Computed values

a-SiC:H (42 at.% H, Si40C44H60), reaction Si-H + HF → Si-F + H2 of one molecule with one Si-H bond, at one 1.49 Å bond selected for a low transition-state energy, attacked Si coordinated by H (1.49 Å) and three C (1.85, 1.93 and 1.97 Å), leaving H by 1 Si by PBE0-D3(BJ) on r2SCAN+rVV10 geometries (remark: not checked against measurements; the glass is a bond-switching model) → energy of the molecule beside the bond before it reacts (relative to the free gas and the empty glass) -0.25 eV
4H-SiC(000-1):H surface, neutral Ge atom on Si's site, cell area 0.98 nm² by HSE06-D3(BJ)//r2SCAN+rVV10 (remark: its k-points omit Γ, so the gap may be too wide) → calculated gap of the thin slab with its surface states (with Ge in the sixth atomic layer) 3.73 eV, highest occupied level of the slab (with Ge in the sixth atomic layer, relative to vacuum) -4.49 eV, lowest unoccupied level of the slab (with Ge in the sixth atomic layer, relative to vacuum) -0.76 eV
MgO (Fm-3m), vacancy of O next to a vacancy of O, in its lowest form at each charge by HSE06 (remark: not checked against measurements) → transition level above valence band (+1/0) 4.03 eV, pressure coefficient of the transition level's height above the valence band (+1/0) -2 meV/GPa, pressure coefficient of the transition level's depth below the conduction band (+1/0) 67 meV/GPa
α-Al2O3 (R-3c), Cl on O's site next to Ge on Al's site, charge 0 by r²SCAN → Bader charge of O (mean over 2 atoms 3.4 Å from the defect's centre) -1.67 e, Bader charge of O (mean over 2 atoms 3.7 Å from the defect's centre) -1.68 e, Bader charge of O (one atom 4.0 Å from the defect's centre) -1.68 e, Bader charge of O (one atom 4.3 Å from the defect's centre) -1.67 e, Bader charge of O (one atom 4.8 Å from the defect's centre) -1.68 e, Bader charge of O (one atom 5.0 Å from the defect's centre) -1.67 e